DFT-LDA run on NiCo3Ge4 [#146], -0.8% biaxial strain in the (0001) plane finished: calculated band gap = 0.00 eV
PBE+D3(BJ) run on SnGe2SiO8 [#12] (remark: doubtful: it includes the strain energy of another functional's geometry) finished: formation energy = -1.79 eV/atom
r2SCAN+rVV10 run on Zr2Ca2Se3Te3 [#38] (remark: doubtful: it includes the strain energy of another functional's geometry) finished: formation energy = -1.31 eV/atom
optB88-vdW run on gray selenium (Se), -3.6% biaxial strain in the (0001) plane, other dimensions held finished: energy relative to the unstrained cell = 11.68 meV/atom, mean in-plane stress, positive in tension = -2.234 GPa
LAK run on GaIn3PAs3 [#25], +0.75% uniaxial strain along [100] finished: calculated smallest direct gap = 0.528 eV
HSE06@PBE run on cadmoselite (CdSe) finished: calculated band gap = 1.31 eV [experiment: band gap 1.75 eV (n-type)]
SCAN run on TiSiO4 [P2/c], at 8 GPa (remark: doubtful) finished: hole mass (harmonic mean over directions) = 1.600 m_e
WC run on SnCaO3 [#38] finished: calculated smallest direct gap = 2.506 eV